Calculated properties

Task: estimate the HSE06 result for the (010) surface of Cs2AgCuO4 (Amm2) (10.4 Å film).
Answer: electron affinity 1.97 eV